Calculations on the 8-cation-layer α-Al₂O₃(011̄2) slab (corundum, R3̄c) in vacuum (Miller indices refer to a 4.8 × 4.8 × 13.0 Å cell, 1 O per 24 Å² cell on each surface replaced by 2 Cl each) with r²SCAN+rVV10 (remark: not checked against measurements) yield a surface stress σs parallel to the 4.75 Å side of the cell (+ tensile, − compressive) of 0.97 N/m, a tension-positive surface stress at right angles to the cell's 4.75 Å side of 0.31 N/m and a magnitude of the surface shear stress along the 4.75 Å cell edge of 0.02 N/m.